First-principles data

| Formula | Case | Theory | Remark | d(Ni–N) at the transition state for the bond being cleaved [Å] | abs(ν$_{imag}$) at the TS, rigid slab [1/cm] | net adsorbate charge at the transition state from Bader analysis [e] | ZPE correction to the forward barrier [eV] |
|---|---|---|---|---|---|---|---|
| reaction NiCp(NO)* → Ni(Cp)* + NO* on Ni-terminated δ-Ni2Si(100) (axes b < a < c) precovered with 5.7 CH3 per nm² | slab cell with a surface area of 1.05 nm² | rev-vdW-DF2 | the layer rearranges into a higher form than its reference, and a lower one may exist; DFT didn't follow the whole path | 2.51 | 94 | -0.37 | -0.03 |
| reaction NiCp(NO)* → Ni(Cp)* + NO* on Si-terminated NiSi2(111) precovered with 15.6 Si per nm² | slab cell with a surface area of 1.15 nm² | rev-vdW-DF2 | the surface itself rearranges; the layer rearranges into a lower form than its reference | 2.60 | 35 | -2.32 | -0.03 |